DFT results

r²SCAN-D4/SMD//B3LYP-D4 gives the aqueous cleavage of the Si-H bond of SiF3-H by OH⁻ (3 further explicit waters, etchant at 1 mol/L, associative path) (remark: this method missed its lab check; no saddle was found, so a constrained structure stands in for it) a ΔG_TS1 referenced to the separate reactants (Si–O bond making and H transfer, T = 25 °C) of 29.7 kJ mol⁻¹. ωB97M-V/SMD//B3LYP-D4 gives the aqueous oxidation of the Ge-Si bond of Ge(SiH3)2F-SiH3 (a cluster model of SiGe) by HO2⁻ (3 further explicit waters, etchant at 1 mol/L, multistep oxidation) (remark: this method missed its lab check; no saddle was found, so a constrained structure stands in for it) a ΔG of TS1 for Si-O bond formation at 25 °C with respect to the separate reactants of 18.9 kJ mol⁻¹. r²SCAN-D4/SMD//B3LYP-D4 predicts that aqueous-phase oxidative attack of H2O2 on the Ge–Ge bond of a Ge(GeH3)2F-GeH3 cluster representing germanium (reactants plus 3 explicit H2O, etchant conc. 1 M, multistep oxidative route) (remark: this method missed its lab check; in ωB97M-V/SMD it lies below a neighboring minimum, so is no barrier from that side) has a G_rel of the 1st TS (Ge–O formation with 2-fold H transfer, 25 °C, separated reactants as reference) of 58.0 kJ mol⁻¹. DLPNO-CCSD(T)/CBS//B3LYP-D4 plus ωB97M-V/SMD solvation predicts that the aqueous oxidation of the Ge-H bond of GeH(SiH3)(OH)-H (a cluster model of SiGe) by HO2⁻ (3 further explicit waters, etchant at 1 mol/L, multistep oxidation) (remark: this method missed its lab check; no saddle was found, so a constrained structure stands in for it) has a ΔG of TS1 for Ge-O bond formation at 25 °C with respect to the separate reactants of 25.1 kJ mol⁻¹. PBE0-D3(BJ)/SMD//B3LYP-D4 predicts that the rupture of the Si–F bond in SiH3-F by hydrolysis in aqueous medium with HF as promoter (3 additional explicit water molecules, 1 M etchant, associative mechanism) (remark: this method missed its lab check; no saddle was found, so a constrained structure stands in for it) has a ΔG of TS1 for Si-O bond formation at 25 °C with respect to the separate reactants of 27.3 kJ mol⁻¹. DLPNO-CCSD(T)/CBS//B3LYP-D4 plus ωB97M-V/SMD solvation gives the aqueous cleavage of the Si-Si bond of SiH2(OH)-SiH2CH3 (a cluster model of carbon-doped silicon) by F⁻ (3 additional explicit water molecules, 1 M etchant, associative mechanism) (remark: this method missed its lab check; no saddle was found, so a constrained structure stands in for it) a ΔG of TS1 for Si-F bond formation at 25 °C with respect to the separate reactants of 51.9 kJ mol⁻¹. ωB97M-V/SMD//B3LYP-D4 gives the splitting of the Si–Si linkage in SiH2(SiH3)-SiH3 (a molecular model of silicon) by the combined action of HF and ethanoic acid in water (associative mechanism, 3 additional explicit waters, preformed etchant complex at 1 mol/L) (remark: this method missed its lab check; in ωB97M-V/SMD it lies below a neighboring minimum, so is no barrier from that side) a G_rel of the 1st TS (Si–F formation with 3-fold H transfer, 25 °C, separated reactants as reference) of 80.4 kJ mol⁻¹. ωB97M-V/C-PCM//B3LYP-D4 gives the aqueous oxidation of the Si-Si bond of SiH(GeH3)(SiH3)-SiH3 (a cluster model of SiGe) by HO2⁻ (reactants plus 3 explicit H2O, etchant conc. 1 M, multistep oxidative route) (remark: this method missed its lab check; the vibrations don't confirm a saddle) a ΔG of TS1 for Si-O bond formation at 25 °C with respect to the separate reactants of 31.1 kJ mol⁻¹. ωB97M-V/SMD//B3LYP-D4 gives the aqueous oxidation of the Si-Si bond of SiF2-Si on an edge of a ten-atom cage cut from silicon and capped with H, as on a (100) face (a cluster model of silicon) by HO2⁻ (3 further explicit waters, etchant at 1 mol/L, multistep oxidation) (remark: this method missed its lab check; no saddle was found, so a constrained structure stands in for it) a ΔG of TS1 for Si-O bond formation at 25 °C with respect to the separate reactants of 25.8 kJ mol⁻¹. r²SCAN-D4/SMD//B3LYP-D4 gives the aqueous cleavage of the Si-O bond of Si-OH at a corner of the cube Si8O12, whose other corners bear H (a cluster model of SiO2) by HF (3 additional explicit water molecules, 1 M etchant, associative mechanism) (remark: this method missed its lab check; in ωB97M-V/SMD it lies below a neighboring minimum, so is no barrier from that side) a ΔG_TS1 referenced to the separate reactants (Si–F bond making and H transfer, T = 25 °C) of 25.1 kJ mol⁻¹. ωB97M-V/SMD//B3LYP-D4 predicts that the aqueous cleavage of the Hf-O bond of Hf(OH)3-OHf(OH)3 (a cluster model of HfO2) by HO2⁻ (keeping its O-O bond) (3 further explicit waters, etchant at 1 mol/L, a path on which the metal first binds the new group) (remark: this method missed its lab check; in ωB97M-V/SMD it lies below a neighboring minimum, so is no barrier from that side; includes the metal's uptake of water; the metal may hold too few waters; forms with a further bridge, which can be much lower, were left out) has a ΔG of TS1 for Hf-O bond formation at 25 °C with respect to the separate reactants of -115.9 kJ mol⁻¹ and a G_rel of the 2nd TS (H transfer, 25 °C, reference: reactants at infinite separation) of -150.3 kJ mol⁻¹. ωB97M-V/C-PCM//B3LYP-D4 predicts that H2O2-mediated Si–Si oxidation in water at the SiF2-Si edge unit of a Si(100) cluster model (ten-atom Si cage, dangling bonds saturated with hydrogen) (reactants plus 3 explicit H2O, etchant conc. 1 M, multistep oxidative route) (remark: this method missed its lab check; in ωB97M-V/SMD it lies below a neighboring minimum, so is no barrier from that side) has a ΔG_TS1 referenced to the separate reactants (Si–O bond making and H transfer, T = 25 °C) of 39.5 kJ mol⁻¹. LC-ωPBE-D3(BJ)/SMD//B3LYP-D4 gives the aqueous oxidation of the Si-Ge bond of SiH-Ge at a corner of a ten-atom cage cut from silicon and capped with H, as on a (111) face, with Si elsewhere (a cluster model of SiGe) by H2O2 (reactants plus 3 explicit H2O, etchant conc. 1 M, multistep oxidative route) (remark: this method missed its lab check; in ωB97M-V/SMD it lies below a neighboring minimum, so is no barrier from that side) a G_rel of the 1st TS (Si–O formation with 2-fold H transfer, 25 °C, separated reactants as reference) of 105.4 kJ mol⁻¹. LC-ωPBE-D3(BJ)/SMD//B3LYP-D4 gives the aqueous cleavage of the Si-Si bond of SiF-Si under the dimer of a nine-atom cage cut from Si(100) and capped with H (a cluster model of silicon) by water (+3 explicit H2O, pure H2O, direct, no adduct) (remark: this method missed its lab check; a structure keeps a stray imaginary mode; the vibrations don't confirm a saddle) a Gibbs energy of the first transition state relative to the separated reactants (Si-O forms, Si-Si breaks and 2 H transfers, 25 °C) of 111.3 kJ/mol. r²SCAN-D4/SMD//B3LYP-D4 predicts that the aqueous cleavage of the Sn-O bond of Sn(CH3)(OH)2-OSn(OH)2CH3 (a cluster model of a tin-oxo resist) by oxalic acid (3 further explicit waters, etchant at 1 mol/L, a path on which the metal first binds the new group) (remark: this method missed its lab check; no saddle was found, so a constrained structure stands in for it; includes the metal's uptake of water; the metal may hold too few waters; forms with a further bridge, which can be much lower, were left out) has a ΔG of TS1 for Sn-O bond formation at 25 °C with respect to the separate reactants of -12.5 kJ mol⁻¹. r²SCAN-D4/SMD//B3LYP-D4 predicts that the aqueous cleavage of the Si-O bond of Si(OSiH3)(OH)F-OSiH3 (a cluster model of SiO2) by H3PO4 (3 further explicit waters, etchant at 1 mol/L, associative path) (remark: this method missed its lab check; in ωB97M-V/SMD it lies below a neighboring minimum, so is no barrier from that side) has a ΔG of TS1 for Si-O bond formation at 25 °C with respect to the separate reactants of 30.8 kJ mol⁻¹.